Simulation summary

r2SCAN gives the bound I–vacancy pair, with the vacancy on the Al site, in Al<sub>3</sub>Ti in I4/mmm (most stable Al vacancy site, I with 4 Ti and 8 Al neighbors) (remark: not checked against measurements; the lowest interstitial has a host atom off its site, which may take a high barrier to reach; a lower, broken-up form of the interstitial isn't counted; includes the vacancy's move to another kind of site) a binding energy of interstitial I to the vacancy (positive if they attract, without zero-point energy) of 5.44 eV and a binding energy of interstitial I to the vacancy (positive if they attract, with zero-point energy) of 5.44 eV.